{"compound": "zircon-type ZrSiO4", "system": "Al_Si–P_Si complex, ground-state configuration in each charge state", "method": "HSE06", "remark": "not checked against measurements", "(1+/0) level relative to the valence band maximum [eV]": 0.40, "pressure coefficient of the (+1/0) charge transition level with respect to the valence band edge [meV/GPa]": -4, "pressure coefficient of the depth of the (+1/0) charge transition level below the conduction band edge [meV/GPa]": 32}